DFT results

An O atom (bonded to 2 In and 1 Ga; 3.39 Å from the defect) at interstitial H (charge +1; as a hydroxyl; nearest metals In at 2.7 Å, In at 2.7 Å, In at 2.8 Å, Ga at 3.1 Å and In at 3.5 Å) in amorphous indium-gallium oxide (3:1 In:Ga) was studied in r²SCAN (remark: not checked against measurements; a learned potential made the glass; without the cell's charged background, about 0.2 eV higher per unit of positive charge; with the core hole its sign may differ), where its initial-state ΔBE(O 1s) vs. the O mean in the defect-free film equals -0.05 eV and its change in the atom's initial-state O 1s binding energy on introducing the defect equals 0.02 eV. Within HSE06 ΔSCF on r2SCAN+rVV10 geometries, a surface Zn atom (bonded to 3 O, and to N of the adsorbate; 0.1 Å above the adsorbate-free surface's top heavy atom; one of 2 alike) beside the adsorbed product of the step ZrCp(NMe2)3 → Zr(C5H5)(NMe2)2* + NMe2* on pristine wurtzite ZnO(10-10) (surface concentration Γ = 0.75 nm⁻²) (remark: its lab check passed, but had no case like this; its calibration, in a metal, may not carry over; the product may have lower forms) is found to have a BE(Zn 2p3/2) relative to E_vac of the surface prior to adsorption (single-line experimental calibration) of 1025.95 eV. Within ωB97X-D3(BJ), the transition state of the gas-phase protolysis Ta(NH2)Cl4 + NH3 → Ta(NH2)2Cl3 + HCl (singlet path) is found to have a distance between the H and Cl atoms of the bond being made of 1.33 angstrom and a H–Cl Mayer bond order (forming bond) of 0.84. Within rev-vdW-DF2//r2SCAN+rVV10, a neutral Si atom on C's site in H-covered diamond (110) surface (A = 1.07 nm² per surface cell) (remark: r2SCAN+rVV10 missed its lab check) is found to have a segregation energy E(top atomic layer) − E(atomic layer 5) of -2.02 eV, a ΔE_seg, 5th → 2nd atomic layer (< 0 if favourable) of -0.77 eV, an E_seg (atomic layer 5 → 3, negative if favorable) of -0.19 eV and a segregation energy from the fifth atomic layer to the fourth atomic layer (negative if favourable) of -0.04 eV. Within r2SCAN+rVV10, the ligand transfer F* + AlH(CH3)2 → H* + AlF(CH3)2, which hands H to a top Hf atom (originally bonded to 6 F) on HfF4 (100) surface (surface area of 1.52 nm² per cell) is found to have a Bader charge of the reacting Hf at the TS of 2.80 e, a Bader charge of the reacting F at the TS of -0.86 e, a Bader charge of the reacting Al at the TS of 2.40 e and a Bader charge of the reacting H at the TS of -0.55 e. the surface step CH3C(O)2CHC(CH2)O* + O* → CH3C(O)2CHC(CH)O* + OH* on the (100) face of iridium was studied in rev-vdW-DF2 (remark: this method missed its lab check), where its Ea relative to separately adsorbed reactants equals 1.23 eV. Within r2SCAN+rVV10, a single Cl adatom on bare InAs(110) (remark: not checked against measurements) is found to have an adatom adsorption energy, E_ads = E(slab+atom) − E(slab) − E(atom) of -2.484 eV. A nitrogen substitutional on oxygen in rhombohedral LaAlO3 (space group R-3c, #167) (spin state with total moment 0 μB for defect charge +3 and 1 μB for defect charge +2, metastable form of the defect at charge +3) was studied in HISS (remark: a lower electronic state was found; one charge is never the lowest (negative U); the carrier changes its orbital on the way; one vibration describes it poorly; from an extrapolated curve; such barriers missed their lab check, and real ones can be far lower), where its height of the crossing point above the initial-state minimum in the configuration coordinate diagram, electron capture at q = +3 equals 0.07 eV. A Zr atom (in C9H17N2Zr; bonded to 2 N and 5 C, and to O of the surface) of the adsorbed product of the step O-H* + ZrCp(NMe2)3 → O-Zr(C5H5)(NMe2)2* + HNMe2 on OH-terminated α-Al2O3(0001) with terminal and bridging OH densities of 5.1 and 5.1 nm⁻², respectively (surface concentration Γ = 0.73 nm⁻²) was studied in r2SCAN ΔSCF on r2SCAN+rVV10 geometries (remark: not checked against measurements; the product may have lower forms; less sure for a transition metal in a compound), where its Zr 3d5/2 core-level binding-energy shift relative to Zr bonded to 3 N and 5 C in gaseous ZrCp(NMe2)3 equals 1.43 eV, its initial-state part of the Zr 3d5/2 shift (relative to Zr bonded to 3 N and 5 C in gaseous ZrCp(NMe2)3) equals 1.96 eV and its final-state (screening) part of the Zr 3d5/2 shift (relative to Zr bonded to 3 N and 5 C in gaseous ZrCp(NMe2)3) equals -0.53 eV. interstitial O near the interface of amorphous Al2O3 on amorphous InGaZnO4 (4.4 Å into the amorphous InGaZnO4 from interface 1, bonded to 2 O at charge +2, bonded to 2 Ga + 1 Zn at charge -2) was studied in r²SCAN (remark: one site in one model; a metastable level in HSE06; the glass itself may hold the carrier; includes a wider rearrangement of the stack; the defect moves or rebonds away from this site; not converged with the cell's size; the same calculation in HSE06 missed its lab check), where its Fermi level above the amorphous InGaZnO4 VBM at which charge states -1 and -2 have equal formation energy equals 0.79 eV. Al substituting for Si at the (131) twin boundary in C54 TiSi2 (1.37 solute atoms per nm², with a the shortest axis and c the longest) was studied in r²SCAN (remark: not checked against measurements), where its segregation energy from the same sort of site in bulk TiSi2 (negative if bound) at the most stable site equals -0.21 eV. Within r²SCAN, N trapped at a vacancy of C in Ta2C (space group P-3m1) (N next to 6 Ta) is found to have a minimum N-Ta distance of 2.19 angstrom and a distance from N to the nearest ideal C lattice site (vacant) of 0.00 angstrom. Within r2SCAN on HSE06 geometries, a silicon–nitrogen defect pair (Si_La–N_O) in hexagonal La2O3 (charge +1, spin 1/2, on the O site with 6 La at a mean 2.73 Å, about Cs symmetry, nucleus: Si with 4 O at 1.65 to 1.68 Å, part of the defect, 3.62 Å from the atom with the most spin) (remark: this charge is never the stable one) is found to have a net spin within the atom's Voronoi cell of -0.001 electrons. Within optB86b-vdW on r2SCAN geometries, vacancy-assisted manganese migration in W (space group Pm-3n, #223) (substituting for W, as a complex with a vacant W site) (remark: not checked against measurements) is found to have an Em (3D) of 2.68 eV, a peak energy of the highest impurity–vacancy exchange step, measured from the most strongly bound impurity–vacancy pair of 2.43 eV and an impurity–vacancy binding energy (positive if attractive) of 0.00 eV. the aqueous-phase intermediate of Ge-Si bond breaking in cluster GeF3-SiH3 (SiGe model) by H2O (3 further explicit waters, in pure water, associative path; at this point: adduct) was studied in ωB97M-V/SMD//B3LYP-D4, where its Wiberg index of the Ge–O bond just formed equals 0.70. Within r2SCAN+rVV10, perovskite-phase CaTiO3 with Na occupying 1 of the Ca sites and F occupying 1 of the O sites in 8 formula units (lowest in energy of the configurations tested, no applied stress, space group Pm) (remark: not checked against measurements) is found to have an O character of the VBM of 0.95 and a Ti character of the CBM of 0.95.